* the reaction CCHCCHO* → CCHCCO* + H* on Ru(10-11): harmonic transition-state theory on rev-vdW-DF2 (remark: this method missed its lab check on barriers) log10 k$_{fwd}$ (s⁻¹) at 200 °C 6.9, log10 k$_{fwd}$ (s⁻¹) at 300 °C 8.0, log10 k$_{fwd}$ (s⁻¹) at 400 °C 8.7, log10 of the reverse rate coefficient in s⁻¹ per surface site at 300 °C, for unit coverages of the reacting species 5.9
* a-HfO$_{2}$ (6.7 OH/nm²), reaction OH* + CF3C2H4SH → C3H4F3S* + H2O, surface cell area 1.19 nm²: ωB97M-V//r2SCAN+rVV10 (remark: not checked against measurements; one patch of a glass that a learned potential made) final-state energy with products adsorbed, relative to reactants at infinite separation -0.95 eV, ΔE$_{r}$ for non-interacting reactants going to non-interacting products 0.58 eV, byproduct desorption energy, E$_{des}$ 1.53 eV
* cuprite Cu$_{2}$O, diffusion of interstitial Li, path: the lowest for long-range travel, charge +1: r2SCAN meta-GGA (remark: not checked against measurements) lowest principal component of the activation elastic dipole tensor, transition state minus the orientation average of the ground state (positive if the crystal expands) 1.7 eV, second-largest eigenvalue of the migration dipole tensor P$_{sad}$ − ⟨P$_{gs}$⟩, ground state averaged over its orientations, positive sign for dilation 2.6 eV, maximum eigenvalue of the elastic dipole difference P$_{saddle}$ − ⟨P$_{gs}$⟩, with ⟨ ⟩ the average over orientations (positive = expansive) 4.9 eV
* SiO$_{2}$/Si$_{0.75}$Ge$_{0.25}$(110) system with the in-plane lattice parameter fixed to that of Si, Si atom (bonded to 3 O at 1.63 to 1.64 Å and 1 Si at 2.38 Å; 1.4 Å from the defect's centre; 5.4 Å into the amorphous SiO2 from the interface) at an O vacancy (charge 0; 4.7 Å into the amorphous SiO2 from the interface) in a stack: PBEsol ΔSCF on HSE06 geometries (remark: atoms' shifts narrowly missed their lab check; one small model of the interface; the frozen core made Si's shifts 12% too large in test molecules) ΔE$_{B}$(Si 2p) relative to the same atom in the defect-free system -0.67 eV, ΔE$_{B}$^initial(Si 2p) vs. the same atom without the defect -0.24 eV, final-state (screening) contribution to the Si 2p binding energy shift relative to the same atom in the defect-free structure -0.43 eV
* amorphous 5:1:3 indium-gallium-zinc oxide, In atom (bonded to 4 O and 1 H; to 5 O without the defect; 2.03 Å from the defect) at interstitial H (charge -1; as H on metal; nearest metals In at 2.0 Å, In at 2.0 Å, Zn at 2.4 Å, Zn at 2.8 Å and In at 3.6 Å): r2SCAN meta-GGA (remark: not checked against measurements; a learned potential made the glass; usually not the lowest form at this charge; without the cell's charged background, about 0.2 eV higher per unit of positive charge; with the core hole its sign may differ) In 1s binding energy shift without final-state effects, relative to the In average in the defect-free film 0.11 eV, change in the atom's initial-state In 1s binding energy on introducing the defect -0.10 eV
* amorphous SiO2 with 4.1 OH per nm², reaction O-H* + Ru(tmm)(CO)3 → O-Ru(CO)3(tmm·H)* (Ru(tmm)(CO)3 = tricarbonyl(trimethylenemethane)ruthenium) at a full inhibitor layer of acetic acid (bound by AcOH + OH* → C2H3O2* + H2O; 3.4 per nm²), 1.45 nm² cell, gas at 10 Pa: transition-state theory on optB88-vdW//r2SCAN+rVV10 (remark: not checked against measurements; an unconfirmed saddle; one patch of a glass that a learned potential made; the slab has a lower form; with estimated vibrations) base-10 logarithm of the unimolecular rate constant from the adsorbed state in s⁻¹ at 250 °C -3.7
* reaction SiCl* + H* → HCl* + Si* on Si-terminated MnP-type RhSi(011) (axes b < a < c): rev-vdW-DF2 (remark: this method missed its lab check) E$_{a}$ relative to separately adsorbed reactants 1.38 eV
* cleavage of bromine from surface-bound SiBrI, with SiI and Br both staying adsorbed, on C54-TiSi$_{2}$(111) terminated by silicon: harmonic transition-state theory on r2SCAN+rVV10//rev-vdW-DF2 (remark: the same calculation in rev-vdW-DF2 missed its lab check on barriers; the saddle has no imaginary mode on a rigid slab) log10 k$_{fwd}$ (s⁻¹) at 200 °C 6.9, log10 k$_{fwd}$ (s⁻¹) at 300 °C 7.8, log10 k$_{fwd}$ (s⁻¹) at 400 °C 8.5, log10 of the reverse rate coefficient in s⁻¹ per surface site at 300 °C, for unit coverages of the reacting species 7.9
* β-Si$_{3}$N$_{4}$(0001) surface with OH and NH densities of 6.0 and 6.0 nm⁻², respectively, tricarbonyl(cycloheptatriene)molybdenum adsorbed, surface cell area 1.50 nm²: transition-state theory on r2SCAN+rVV10 (remark: not checked against measurements; the slab has a lower form) k$_{B}$ T² d ln k$_{des}$/dT for molecular desorption at 250 °C 0.71 eV, log10 of the pre-exponential for desorption of the adsorbed molecule without reaction, in s⁻¹, at 250 °C 18.1, log10(k$_{des}$/s⁻¹) for molecular desorption at 150 °C 9.6, log10(k$_{des}$/s⁻¹) for molecular desorption at 250 °C 11.2, log10(k$_{des}$/s⁻¹) for molecular desorption at 350 °C 12.3, log10(k$_{des}$/s⁻¹) for molecular desorption at 450 °C 13.1
* gaseous Rh(acac)(C4H6)⁺, doublet, cation of: (acetylacetonato)(butadiene)rhodium: ωB97X-D3(BJ) Rh–O interatomic distance (central atom to ligand) 1.981 Å, min. Rh-C distance (centre to ligand) 2.165 Å, longest center-to-ligand Rh–C distance 2.209 Å, C4H6-Rh-O angle 134 degrees, θ(O–Rh–O) 93 degrees
* surface step Ru(PF$_{3}$)(ads) → Ru(ads) + PF$_{3}$(ads) on RuAl(100) with Al termination: harmonic transition-state theory on r2SCAN+rVV10//rev-vdW-DF2 (remark: the same calculation in rev-vdW-DF2 missed its lab check on barriers; an adsorbate has partly split) log10 of the reverse rate coefficient in s⁻¹ per surface site at 300 °C, for unit coverages of the reacting species 2.3
* gas-phase dissociative ionization e⁻ + i-C3F7I → CF3CFICF2⁺ + F + 2 e⁻, parent molecule: heptafluoro-2-iodopropane: ωB97M-V//ωB97X-D3(BJ) thermochemical onset at 0 K 13.50 eV
* F at an interstitial site in amorphous In-Ga-Zn oxide (In:Ga:Zn = 2:1:3 at. ratio), at a site where it rests at charge -1 as a fluoride ion, with F bonded to Zn at 2.06 Å, In at 2.19 Å, Zn at 2.44 Å, In at 2.54 Å, Fermi level at the conduction band minimum, against ½F2: HSE06 hybrid DFT (remark: a learned potential made the glass; not checked against measurements; one site in one model) E$_{f}$ (q = -1) -2.90 eV
* amorphous In-Zn oxide (In:Zn = 1:1), O atom (neighbours Zn at 1.95 Å (which has 5 O), Zn at 2.02 Å (4 O), In at 2.16 Å (4 O), In at 2.17 Å (5 O)), defect-free, quenched sample 2, 1 eV broadening, energy scale calibrated to ZnO's measured peak: LAK with a full core hole on r2SCAN geometries (remark: such values missed their lab check; a learned potential made the glass) oxygen K-edge XAS onset (0.25 Mb cross-section threshold) 531.86 eV, spectral centroid E$_{c}$ of the oxygen K-edge absorption in the range 528 to 548 eV 538.35 eV, O K-edge NEXAFS peak position (1st of 3) 533.4 eV, energy of the 2nd of 3 peaks in the O K-edge XANES 536.2 eV, O K-edge photoabsorption peak location (no. 3 of 3) 545.5 eV
* clean Mo(110) surface, tetrakis(dimethylamido)hafnium adsorbed on a full inhibitor layer of trimethoxy(propyl)silane (bound by Si(nPr)(OMe)3 → SiC5H13O2* + CH2O* + ½ H2; 2.0 per nm²), surface cell area 1.54 nm²: transition-state theory on rev-vdW-DF2//r2SCAN+rVV10 (remark: not checked against measurements; with estimated vibrations) log10(k$_{des}$/s⁻¹) for molecular desorption at 150 °C 12.7
* *CH$_{2}$C(N)NH → *CH$_{2}$C(N)N + *H on the Ni/Si-terminated NiSi(111) facet: rev-vdW-DF2 (remark: not checked against measurements) ΔE of reaction with adsorbates at infinite separation 0.07 eV